{"compound": "Ga₅P₂As₂Sb", "space_group": "No. 8", "system": "Fe-on-Ga substitution (next to 3 P and 1 Sb), 1 in every 15 substituted", "method": "PBEsol", "remark": "doubtful: the moment doesn't fit the electron count, so bands are partly filled on this k-mesh", "cell spin magnetic moment [Bohr magnetons]": 3.999, "maximum local spin moment [Bohr magnetons]": 2.914}
{"compound": "Bi₂Sb₂SeTe₅", "system": "neutral vacant Te site (site 3 of 5) in a sheet, 20-atom supercell", "method": "HSE06", "remark": "doubtful", "cell spin magnetic moment [Bohr magnetons]": 0.000}
{"compound": "Ge3BrI5", "space_group": "P3m1", "system": "In substituting for Ge (site 2 of 3), 16.7% In", "method": "HSEsol", "remark": "doubtful", "cell spin magnetic moment [Bohr magnetons]": 0.957}
{"compound": "half-Heusler ScNiSb", "system": "neutral Sc on the Ni site, 24-atom supercell", "method": "BLYP", "remark": "doubtful", "cell spin magnetic moment [Bohr magnetons]": 0.340, "maximum local spin moment [Bohr magnetons]": 0.078}
{"compound": "Ge2SiN4", "space_group": "I-42d", "system": "Ga substituting for Ge, 1 in 8", "method": "PBEsol", "cell spin magnetic moment [Bohr magnetons]": 1, "maximum local spin moment [Bohr magnetons]": 0.076}
{"compound": "GaAlN₂", "space_group": "No. 156", "system": "C-on-N substitution (site 3 of 6), 1 in every 24 substituted", "method": "PBEsol", "remark": "doubtful: the moment doesn't fit the electron count, so bands are partly filled on this k-mesh", "cell spin magnetic moment [Bohr magnetons]": 0.750, "maximum local spin moment [Bohr magnetons]": 0.253}
{"compound": "WMoSe4", "space_group": "P-3m1", "system": "Bi substituting for Se (site 2 of 4), 12.5% Bi", "method": "PBE", "remark": "doubtful", "cell spin magnetic moment [Bohr magnetons]": 0.140, "maximum local spin moment [Bohr magnetons]": 0.090}
{"compound": "MgIn2Se4", "space_group": "R-3m", "system": "Fe substituting for Mg, 1 in 4", "method": "rev-vdW-DF2", "remark": "doubtful", "cell spin magnetic moment [Bohr magnetons]": 4.075}
{"compound": "SnSi₃Ge₄", "space_group": "No. 25", "system": "neutral vacant Si site (site 2 of 2), 32-atom supercell", "method": "PBE", "remark": "doubtful", "cell spin magnetic moment [Bohr magnetons]": 0.241, "maximum local spin moment [Bohr magnetons]": 0.019}
{"compound": "HfZr₃O₈", "space_group": "No. 38", "system": "neutral vacant Zr site (site 2 of 2), 24-atom supercell", "method": "PBEsol", "remark": "doubtful", "cell spin magnetic moment [Bohr magnetons]": 4}
{"compound": "YInO₃", "space_group": "No. 161", "system": "Ce-on-In substitution, 12.5% Ce doping", "method": "PBEsol", "remark": "doubtful: the moment doesn't fit the electron count, so bands are partly filled on this k-mesh", "cell spin magnetic moment [Bohr magnetons]": 0.570, "maximum local spin moment [Bohr magnetons]": 0.586}
{"compound": "NaBaSrO₆Cl", "space_group": "No. 216", "system": "Mg-on-Na substitution, 1 in every 4 substituted", "method": "PBEsol", "remark": "doubtful", "cell spin magnetic moment [Bohr magnetons]": 0.402, "maximum local spin moment [Bohr magnetons]": 0.020}
{"compound": "KNa₄Cl₅", "space_group": "No. 71", "system": "neutral H interstitial, 30-atom supercell", "method": "PBEsol", "cell spin magnetic moment [Bohr magnetons]": 1}
{"compound": "HfGeO4", "space_group": "I41/a", "system": "neutral Hf vacancy, 24-atom cell", "method": "r2SCAN+D3(BJ)", "cell spin magnetic moment [Bohr magnetons]": 4, "maximum local spin moment [Bohr magnetons]": 0.721}
{"compound": "ZrCoNiSi₂", "space_group": "No. 119", "system": "Sc-on-Zr substitution, 1 in every 5 substituted", "method": "r²SCAN", "remark": "doubtful", "cell spin magnetic moment [Bohr magnetons]": 5.849}
{"compound": "InGa₂Al₃N₆", "space_group": "No. 8", "system": "Zn-on-Ga substitution (site 2 of 2), 1 in every 6 substituted", "method": "r²SCAN", "remark": "doubtful: the moment doesn't fit the electron count, so bands are partly filled on this k-mesh", "cell spin magnetic moment [Bohr magnetons]": 0.778, "maximum local spin moment [Bohr magnetons]": 0.154}
{"compound": "Sr₂ZrTiO₆", "space_group": "No. 87", "system": "neutral vacant Sr site, 40-atom supercell", "method": "r2SCAN+D3(BJ)-ATM", "cell spin magnetic moment [Bohr magnetons]": 2, "maximum local spin moment [Bohr magnetons]": 0.108}
{"compound": "CaCuF₄", "space_group": "No. 140", "system": "neutral vacant Cu site, 24-atom supercell", "method": "LDA", "remark": "doubtful: the moment doesn't fit the electron count, so bands are partly filled on this k-mesh", "cell spin magnetic moment [Bohr magnetons]": 1.108, "maximum local spin moment [Bohr magnetons]": 0.399}
{"compound": "GaAl3N4", "space_group": "P-43m", "system": "neutral Ga vacancy, 32-atom cell", "method": "r²SCAN", "cell spin magnetic moment [Bohr magnetons]": 3, "maximum local spin moment [Bohr magnetons]": 0.465}
{"compound": "CoRu₇Ge₄Si₄", "space_group": "No. 1", "system": "two solute atoms near each other", "method": "r²SCAN", "remark": "doubtful: the moment doesn't fit the electron count, so bands are partly filled on this k-mesh", "cell spin magnetic moment [Bohr magnetons]": 2.226, "maximum local spin moment [Bohr magnetons]": 1.221}
{"compound": "Pt₇Au", "space_group": "No. 225", "system": "Ni-on-Pt substitution (next to 12 Pt), 1 in every 28 substituted", "method": "PBEsol", "remark": "doubtful", "cell spin magnetic moment [Bohr magnetons]": 1.758, "maximum local spin moment [Bohr magnetons]": 0.643}
{"compound": "ZnCo₂S₄", "space_group": "No. 141", "system": "P-on-S substitution, 1 in every 16 substituted", "method": "HSE06", "remark": "doubtful", "cell spin magnetic moment [Bohr magnetons]": 0.000, "maximum local spin moment [Bohr magnetons]": 0.001}
{"compound": "Si2GeN4", "space_group": "P1", "system": "neutral N vacancy (site 9 of 16), 28-atom cell", "method": "r²SCAN", "remark": "doubtful", "cell spin magnetic moment [Bohr magnetons]": 0.500, "maximum local spin moment [Bohr magnetons]": 0.047}
{"compound": "InAl₃O₆", "space_group": "No. 146", "system": "Er-on-In substitution, 1 in every 4 substituted", "method": "PBEsol", "cell spin magnetic moment [Bohr magnetons]": 3, "maximum local spin moment [Bohr magnetons]": 2.877}